Computed values

Calculations on a free-standing (001) slab of monoclinic (P21/c) Hf₀.₅Zr₀.₅O₂ with 6 cation layers (Hf and Zr in alternate planes, 2×1 cell, bare, doped with 2 Nd for Hf and 1 O vacancy per 53 Å² cell, dopants in the second cation layer at the face with the lower vacuum level before doping) with one-shot HSE06 on r²SCAN+rVV10 orbitals and geometries (remark: the same calculation in r2SCAN+rVV10 missed its lab check; the doped film is only metastable; includes a move of the O vacancy to the surface) yield a segregation energy from the film center, negative if favorable of 0.073 eV per Nd. With one-shot HSE06 on r²SCAN+rVV10 orbitals and geometries, we obtain for a T-phase (P42/nmc) ZrO₂ (101) film with 6 layers of metal ions and vacuum on both sides (indexed on a 3.6 × 3.6 × 5.2 Å cell, bare, doped with 2 Nd for Zr and 1 O vacancy per 45 Å² cell, dopants in the outermost cation layer) (remark: the same calculation in r2SCAN+rVV10 missed its lab check; the doped film is only metastable with the dopants in the middle; includes a rearrangement of a face with the dopants in the middle) a segregation energy from the film center, negative if favorable of -0.826 eV per Nd.